Computed values

vdW-DF2 gives Ta3NbSe8 (R3m) (remark: doubtful: it includes the strain energy of another functional's geometry) an energy relative to the composition-weighted average of TaSe2 and NbSe2 in their R3m forms of -7.240 meV atom⁻¹.